First-principles data

When N on the O site next to Ta on the Hf site in HfO₄Zr [Pc] (polar orthorhombic phase, Hf and Zr in alternate (001) planes, charge +1, spin 1/2, on the O site with 2 Hf and 1 Zr at a mean 2.11 Å, about C1 symmetry, nucleus: N with 1 Ta at 2.00 Å, 1 Hf at 2.25 Å and 1 Zr at 2.28 Å, part of the defect and with the most spin) is calculated with DFT-HSE06 (remark: this charge is never the stable one), the l = 1 component of the spin population in the atom's PAW sphere is 0.525 electrons.
When interstitial Ag in monoclinic HfO2 [P21/c] (charge +2, spin 1/2, about Ci symmetry, nucleus: O with 1 Ag at 2.07 Å and 3 Hf at 2.17 to 2.20 Å, 2.07 Å from the atom with the most spin, mean of 2 alike) is calculated with DFT-HSE06, the l = 1 component of the spin population in the atom's PAW sphere is 0.129 electrons.
We ran DFT-HSE06 on C on the O site next to Zr on the Si site in alpha-quartz O₂Si (charge +1, spin 1/2, about C1 symmetry, nucleus: O with 1 Si at 1.61 Å and 1 Zr at 1.93 Å, 2.8 Å from the atom with the most spin) (remark: a lower, rearranged state exists) and found that its l = 1 component of the spin population in the atom's PAW sphere is 0.023 electrons.